{"formula": "α-quartz SiO2", "sg": "P3221", "case": "C on O's site next to P on Si's site, charge 0, spin 1/2, about C1 symmetry, nucleus: O with 1 P at 1.58 Å and 1 Si at 1.65 Å, 2.64 Å from the atom with the most spin", "xc": "DD-PBE0 on HSE06 geometries", "isotropic ¹⁷O hyperfine coupling a [MHz]": -8.09, "axial ¹⁷O hyperfine coupling b (A∥ = a + 2b) [MHz]": -5.18, "quadrupole coupling eQVzz/h of ¹⁷O [MHz]": -7.14, "net spin on the atom (in its Voronoi cell) [electrons]": 0.026}
{"formula": "monoclinic hafnium dioxide", "sg": "P21/c", "case": "point defect Al(Hf), charge +1, spin 1, about C1 symmetry, nucleus: O with 3 Hf at 2.05 to 2.15 Å, 4.65 Å from the atom with the most spin", "xc": "DD-PBE0 on HSE06 geometries", "remark": "a lower, rearranged state exists", "isotropic ¹⁷O hyperfine coupling a [MHz]": -6.33, "axial ¹⁷O hyperfine coupling b (A∥ = a + 2b) [MHz]": -7.69, "net spin on the atom (in its Voronoi cell) [electrons]": 0.090}